Computed values

Task: estimate the r²SCAN+SOC result for Zr2CO in R-3m.
Answer: density of states N(E) averaged over approximately E_F ± 0.2 eV 0.281 states/eV per atom, ⟨v_F⟩ 6.788 10⁵ m/s, Drude plasma energy ħω_p averaged over directions 5.807 eV, intraband plasma frequency ω_p (E ∥ ab) 6.668 eV, Drude ħω_p (c-axis component) 3.498 eV and direction-averaged resistivity scaling figure of merit (ρ_0λ) 12.45 10⁻¹⁶ Ω m²